DFT results

monoclinic Tl$_{2}$Ge$_{2}$O$_{5}$ in C2, carriers: electrons / HSE06 / smallest vertical energy difference, up to 5 eV, between the electron band and the next band near the conduction band edge in HSE06: 0.87 eV
rhombohedral V$_{11}$S$_{21}$ in R$\bar{3}$ / r2SCAN / magnetic moment: 0.4 Bohr magnetons per atom
tetragonal La$_{11}$Se$_{8}$S$_{8}$ in P$\bar{4}$ / r2SCAN / E$_{form}$: -2.4 eV per atom
orthorhombic GdScO$_{3}$ / HSE06 / calculated E$_{g}$^dir: 6.19 eV / calculated SOC-corrected band gap: 6.16 eV
orthorhombic HfVSi$_{2}$ in Pbam / r2SCAN / cell volume per atom: 15 Å3/atom
rhombohedral Fe$_{2}$Ir$_{3}$ in R$\bar{3}$m / r2SCAN / E$_{form}$: -0.1 eV per atom
orthorhombic MgSnGeO$_{4}$ in Pnma, no spin / r2SCAN+rVV10 / cell volume per atom: 15 Å3/atom
TcPt3 in Pm-3m / r2SCAN / cell volume per atom: 15 Å3/atom
ZnNi4O6 in Cmcm / r2SCAN / cell volume per atom: 9 Å3/atom
TmAuS2 in Pnma / r2SCAN / cell volume per atom: 23 Å3/atom
monoclinic SrZn$_{2}$(AsO$_{4}$)$_{2}$ in P2$_{1}$/c / r2SCAN / magnetic moment: 0.0 Bohr magnetons per atom
(130)-oriented orthorhombic SrLaGaO$_{4}$ surface in Cmcm / r2SCAN / surface energy σ: 1.2 J/m2